Computed values

Na₅AgP₂ (P6₃/mmc) by r2SCAN meta-GGA => mean Bader charge on sodium atoms 0.80 e, mean Bader charge on silver atoms -0.52 e, mean Bader charge on phosphorus atoms -1.74 e
CsSiTe₃ (Cc) by r2SCAN meta-GGA => band gap E_g neglecting spin-orbit coupling (r2SCAN) 1.43 eV